Calculated properties

When substitutional Mo on Sc sites at the Σ5 (210)[001] STGB in L1₂ Al₃Sc (0.89 solute atoms per nm²) is calculated with LAK + Landauer transport (remark: the same calculation in r2SCAN missed its lab check on pure metals' clean boundaries; may not be converged), the additional specific resistance due to the solute is 0.11 fΩ m², the specific resistance is 1.67 fΩ m², the average reflection probability R is 49.0 % and the ballistic Landauer conductance per unit area is 0.2930 ×10¹⁵ S/m².
We ran PBEsol at r2SCAN's lattice on C on Si's site next to Ge on Si's site in α-quartz SiO2 (P3221) (charge +1, C1 symmetry, local vibrational mode: the highest of 2) (remark: its lab check passed, but had no case like this) and found that its harmonic frequency is 1505 cm^-1.
When the gas-phase reaction AsBr → As + Br is calculated with ωB97M(2)//PBE0-D3(BJ), the bond dissociation enthalpy, ΔH_298 is 251.4 kJ mol⁻¹.
We ran r2SCAN-D4//ωB97X-D3(BJ) on the gas-phase dissociative ionization e⁻ + SnF(dmamp) → SnF + dmamp⁺ (rearranged) + 2 e⁻ (dmamp: 1-dimethylamino-2-methyl-2-propoxo) (remark: not checked against measurements) and found that its thermochemical threshold E_th(0 K) is 9.05 eV.
We ran r2SCAN+rVV10 on the etch step (*Ge)SiH2F + H2O(g) → *GeH + SiH2F(OH)(g) (H2O breaking the last Si-Ge back bond) on H-Ge(111) surface with each top Ge atom singly terminated (1.25 nm² cell) (remark: this method missed its lab check on barriers) and found that its E_a (from the adsorbed state) is 1.05 eV, its energy of the transition state with respect to the infinitely separated reactants is 0.74 eV, its reverse activation energy relative to the adsorbed products is 1.68 eV and its overall energy barrier (largest increase from any state to a subsequent one, including desorption) is 1.05 eV.
When [Ga(C₃H₆NO₂)(H₂O)₄]2+ in water (octahedral, singlet, ligand bound by 1 amine N and 1 carboxyl O; ligand, in any protonation state: L-alaninate) is calculated with B3LYP-D4/C-PCM with no outer waters, the d(O–H) of the most positively charged hydrogen is 0.974 Å, the zero-point energy is 525.0 kJ mol⁻¹ and the CN of Ga is 6.
We ran r2SCAN on HSE06 geometries on copper replacing titanium in tetragonal strontium titanium trioxide (charge -2, spin 1/2, about C1 symmetry, nucleus: Ti with 6 O at 1.80 to 2.06 Å, 3.86 Å from the atom with the most spin) (remark: some of the distortion may be the host's own) and found that its integrated spin magnetization in the atom's Voronoi volume is 0.003 electrons.
We ran LAK on r2SCAN geometries on an O atom (bonded to 3 Ga; 3.97 Å from the defect) at interstitial H (charge -1; as a hydroxyl; nearest metals Ga at 2.4 Å, In at 2.4 Å, Zn at 2.4 Å, In at 2.7 Å and Ga at 3.4 Å) in InGaZnO₄ quenched into the amorphous state at 3 K ps⁻¹ (remark: such values missed their lab check; a learned potential made the glass; metals trap two of the electrons, and in HSE06 such forms are almost never as stable as charge +1; includes a lasting rearrangement of the glass) and found that its ¹⁷O C_Q is 4.30 MHz.
When the gas-phase dissociative electron attachment e⁻ + SiMe2(NMe2)2 → SiMe(NMe2)2⁻ + CH3 is calculated with CCSD(T)//ωB97X-D3(BJ) (remark: not checked against measurements), the thermochemical threshold E_th(0 K) is 2.93 eV.
We ran HSE06-D3(BJ)//r2SCAN+rVV10 on the ligand transfer O* + CCl4 → O-CCl3* + Cl*, which hands Cl to a top Al atom (originally bonded to 3 O) on bare amorphous Al2O3 (1.11 nm² cell) (remark: not checked against measurements; one patch of a glass that a learned potential made) and found that its reactant adsorption energy before reaction (negative means binding) is -0.72 eV and its energy of reaction, separated reactants to product is -2.55 eV.
We ran RPBE + transition-state theory with r2SCAN vibrations on Os_Al-V_Al pair in Os₂Al₃ (#139) (remark: the same calculation in r2SCAN missed its lab check on diffusion in compounds; its lowest form is Os vacancy plus 2 × Os on Al's site; uses lower magnetic states in which it wasn't relaxed) and found that its log10 of the basal-plane defect diffusion coefficient in cm²/s at 300 °C is -15.5.
When an O atom (bonded to 2 Zr at 2.10 to 2.20 Å and 2 Hf at 2.28 to 2.42 Å; 2.1 Å from the defect's centre; 2.5 Å into the orthorhombic Hf0.5Zr0.5O2 from the interface) at an O vacancy (charge +2; 3.0 Å into the orthorhombic Hf0.5Zr0.5O2 from the interface) in a stack of amorphous SiO₂ with an orthorhombic Hf₀.₅Zr₀.₅O₂(100) overlayer is calculated with HSE06 ΔSCF (remark: atoms' shifts narrowly missed their lab check; one small model of the interface; the alloy is an ordered stand-in), the O 1s core-level shift (CLS) referenced to the same atom in the defect-free cell is 0.42 eV.
When one triplet O2 molecule in SiBCN (amorphous, 8 at% H, model formula Si₂₈B₂₄N₅₄C₈H₁₀) (at one cell's bottleneck, centred 0.59 Å from the nearest atom of the undisturbed glass, closest contact O to Si 1.92 Å) is calculated with transition-state theory on r2SCAN+rVV10 (remark: not checked against measurements; the glass is a bond-switching model; bonds of the glass change; the search can miss sites where the gas takes an electron or reacts; may hold only below about 10^5 Pa; for the intact gas, which may also react with the glass; the gas reacts beyond the saddle; counted from a lower form of the glass; the gas is partly an ion, which semilocal DFT favours; some of the gas's spin passes to the glass; another electronic state may be lower; uncertain by an order of magnitude or more; a real film may be far more permeable), the log10 permeability coefficient (mol m⁻¹ s⁻¹ Pa⁻¹) for that cell at 25 °C, dilute gas is -52.1.
We ran ωB97M-V/SMD//B3LYP-D4 with no outer waters on the aqueous conversion of [Zr(NH2O)(OH)(H2O)5]²⁺ (distorted dodecahedral, singlet, ligand bound by 1 O on N and 1 amine N) to [Zr(NH2O)(OH)(H2O)4]²⁺ (pentagonal bipyramidal, singlet, ligand bound by 1 O on N and 1 amine N) (balanced by liquid water; ligand, in any protonation state: hydroxylamine) (remark: not checked against measurements) and found that its standard ΔG at 25 °C is -6.0 kJ mol⁻¹.
When the third transition state in the aqueous cleavage of the Si-C bond of SiF-CH2 at a corner of the cage Si4(CH2)6, whose other corners bear H (a cluster model of SiC) by water (3 further explicit waters, in pure water, associative path; at this point: Si-C breaks and H transfer) is calculated with ωB97M-V/SMD//B3LYP-D4, the Wiberg bond index of the Si–C bond to the leaving group is 0.24, the IAO charge on the central Si atom is 1.70 e and the net atomic charge of the leaving C from IAO population analysis is -1.18 e.
We ran r2SCAN with HSE06 band edges on cobalt replacing silicon in 4H-carborundum (#186) (on the 2b site with 4 C neighbours at a mean 1.89 Å, in the growth that favours it most, with chemical potentials relative to the elements of -0.4 eV for Co and -0.59 eV for Si) (remark: not checked against measurements) and found that its defect formation energy at the valence band maximum (q = +1) is 2.57 eV, its defect formation energy at the valence band maximum (q = 0) is 3.88 eV, its defect formation energy at the valence band maximum (q = -1) is 5.60 eV, its defect formation energy at the valence band maximum (q = -2) is 7.81 eV and its midgap formation energy is 3.88 eV.
When a freestanding Hf₀.₅Zr₀.₅O₂ membrane with (111) faces and 8 cation layers, derived from the polar oIII polymorph (Pca2_1) (polar axis c, Hf and Zr in alternate planes, with 1 × (F⁻ added on the positive face and O replaced by F on the negative face) per 45 Å² cell) is calculated with r2SCAN+rVV10 (remark: not checked against measurements), the ⟨M–O⟩ bond length of 4-coordinated O at the negative polar (P⁻) termination is 2.18 Å and the average Bader charge of O bonded to 4 cations at the negative polar face is -1.33 e.
We ran ωB97M-V//ωB97X-D3(BJ) on the gas-phase dissociative electron attachment e⁻ + SiI(OMe)2 → SiI(OMe)⁻ + OCH3 (remark: not checked against measurements) and found that its thermochemical threshold E_th(0 K) is 2.02 eV.
We ran PBE0-D3(BJ)//ωB97X-D3(BJ) on the gas-phase dissociative ionization e⁻ + MoOCl(NMe2) → MoO(NMe2)⁺ + Cl + 2 e⁻ (remark: not checked against measurements; a ground state's spin is unsure) and found that its thermochemical threshold E_th(0 K) is 11.61 eV.
We ran ωB97M-V without VV10//ωB97X-D3(BJ) on gaseous SiCl2I2 (name: dichlorodiiodosilane) (remark: not checked against measurements) and found that its orientationally averaged static electronic polarizability is 17.8 Å^3.
When O interstitial near the amorphous SiO₂/amorphous InGaZnO₄ interface (1.1 Å into the amorphous InGaZnO4 from interface 2, bonded to 3 In at charge +2, bonded to 1 Ga + 2 Zn at charge -2) is calculated with HSE06 (remark: one site in one model; the defect moves or rebonds away from this site; this method missed its lab check), the isotropic 17O hyperfine parameter at the most spin-polarized atom in charge state +2 is -44.1 MHz.
When zinc-blende-type Al₀.₆₇Sc₀.₃₃N alloyed with Ga at a cation fraction of 16.7% (stress-free, one quasi-random Al24Sc16Ga8N48 cell) is calculated with r2SCAN+rVV10, the volume/cation is 23.57 Å^3.
We ran optB88-vdW//r2SCAN+rVV10 on the reaction HfCl4 → HfCl3* + Cl* at a full inhibitor layer of benzotriazole (bound by benzotriazole → C6H4N3* + ½ H2; 4.7 per nm²) on bare Cu(111) (1.48 nm² cell) (remark: not checked against measurements) and found that its reaction energy with the products still adsorbed, referenced to the separated reactants is 2.19 eV.
When methoxo(methyl)bis(methylcyclopentadienyl)hafnium adsorbed on a full inhibitor layer of acetylacetone (enol) (bound by Hacac + OH* → C5H7O2* + H2O; 3.3 per nm²) on amorphous HfO₂ surface with an OH density of 6.7 nm⁻² (1.19 nm² cell) is calculated with transition-state theory on optB88-vdW//r2SCAN+rVV10 (remark: not checked against measurements; one patch of a glass that a learned potential made; with estimated vibrations), the Arrhenius activation energy for molecular desorption (250 °C) is 0.89 eV, the common logarithm of k_des in s⁻¹ for the molecularly adsorbed species leaving intact at 150 °C is 8.1, the common logarithm of k_des in s⁻¹ for the molecularly adsorbed species leaving intact at 250 °C is 10.1 and the common logarithm of k_des in s⁻¹ for the molecularly adsorbed species leaving intact at 350 °C is 11.5.
When the aqueous cleavage of the Ge-Ge bond of GeH(OH)2-GeH3 (a cluster model of germanium) by HF2⁻ (3 further explicit waters, etchant at 1 mol/L, associative path) is calculated with ωB97M-V/SMD//B3LYP-D4 (remark: this method missed its lab check), the product complex (PC) electronic energy relative to infinitely separated reactants is -72.9 kJ mol⁻¹.
We ran r2SCAN on manganese replacing titanium in TiC (titanium(IV) carbide) (#225) and found that its Mn Bader charge is 1.30 e, its atomic magnetic moment of manganese is 2.56 Bohr magnetons, its relaxation volume ΔV_rel is -2.6 Å^3 and its nearest Mn–C separation is 2.13 Å.
We ran CCSD(T)//ωB97X-D3(BJ) on the dipolar dissociation (DD) channel e⁻ + BO₂ → [BO]⁻ + O⁺ + e⁻ (gas phase) (remark: not checked against measurements) and found that its thermochemical threshold E_th(0 K) is 16.40 eV.
We ran r2SCAN on nitrogen replacing oxygen in cubic scandium sesquioxide (#206) (in its lowest form at each charge) (remark: the supercell may bias an open shell's anisotropy; not checked against measurements) and found that its lowest (most negative or least positive) strain derivative of the formation energy among defect orientations, (001) biaxial tension, q = 0 is -43 meV/%, its maximum dE_f/dε over defect orientations for biaxial tensile strain in the (001) plane, charge state 0 is -4 meV/%, its minimum ∂E_form/∂ε over orientations, uniaxial tension along [110] with lateral relaxation, charge state 0 is -27 meV/% and its maximum ∂E_form/∂ε over orientations, uniaxial tension along [110] with lateral relaxation, charge state 0 is 2 meV/%.
When polar orthorhombic (Pca21) ZrO2 with Al on 3.12% of the cation sites, Y on 3.12% of the cation sites and compensating vacancies on 1.56% of the O sites (stress-free, one quasi-random Zr30AlYO63 cell, uniform polarization reversal through the tetragonal structure) is calculated with HSE06 on r2SCAN+rVV10 geometries (remark: not checked against measurements), the polarisation switching barrier is 22.9 meV per formula unit.
When the Si adatom on Si/Ta-terminated C40 TaSi2(11-20) (ideal cut, lowest-energy termination) is calculated with r2SCAN (remark: not checked against measurements; this ideal face wouldn't be stable in equilibrium), the effective formation energy at 300 °C relative to the stoichiometric bulk crystal is -0.48 eV.
We ran rev-vdW-DF2//r2SCAN+rVV10 on the reaction O-H* + MoCl5 → O-MoCl4* + HCl at a full inhibitor layer of butanethiol (bound by BuSH + OH* → C4H9S* + H2O; 2.7 per nm²) on amorphous TiO2 with 4.1 OH per nm² (1.46 nm² cell) (remark: not checked against measurements; one patch of a glass that a learned potential made; other bonds change too) and found that its ΔE_r for non-interacting reactants going to non-interacting products is 0.02 eV.
We ran ωB97M-V//ωB97X-D3(BJ) on the gas-phase dissociation WF5(OSiMe3)⁻ → WF4(OSiMe3) + F⁻ (remark: not checked against measurements) and found that its ΔE_diss(0 K) is 4.16 eV.